DFT results

PBEsol run on B4PSb3 in Cm finished: mean distance between the boron site and the 4 closest atoms = 2.194 angstrom
PBEsol run on In4BAs2Sb3 in Cm finished: mean distance between the boron site and the 4 closest atoms = 2.325 angstrom